Ti3SnO8 (P2, #3), gap: HSE06
functional: the Bethe-Salpeter equation (on r²SCAN's bands, from HSE06's gap)
first bright exciton energy (based on the HSE06 gap): 3.67 eV

Sr2CaTeO6 (P21/c, #14), gap: HSE06
functional: the Bethe-Salpeter equation (on r²SCAN's bands, from HSE06's gap)
first bright exciton energy (based on the HSE06 gap): 5.20 eV

monoclinic AlNbO4 (C2/m), gap: HSE06
functional: the Bethe-Salpeter equation (on r²SCAN's bands, from HSE06's gap)
first bright exciton energy (based on the HSE06 gap): 4.30 eV

Cs2LiSbCl6 (Fm-3m, #225), gap: HSE06
functional: the Bethe-Salpeter equation (on r²SCAN's bands, from HSE06's gap)
first bright exciton energy (based on the HSE06 gap): 3.29 eV

KCd(CO3)F (P-6c2, #188), gap: HSE06
functional: the Bethe-Salpeter equation (on r²SCAN's bands, from HSE06's gap)
first bright exciton energy (based on the HSE06 gap): 4.86 eV

CsHg2Br5 (P21/m, #11), gap: HSE06
functional: the Bethe-Salpeter equation (on r²SCAN's bands, from HSE06's gap)
first bright exciton energy (based on the HSE06 gap): 2.62 eV

NaReO4 (I41/a), gap: HSE06
functional: the Bethe-Salpeter equation (on r²SCAN's bands, from HSE06's gap)
first bright exciton energy (based on the HSE06 gap): 3.30 eV

Zn2P2S6 (R-3, #148), gap: HSE06
functional: the Bethe-Salpeter equation (on r²SCAN's bands, from HSE06's gap)
first bright exciton energy (based on the HSE06 gap): 3.40 eV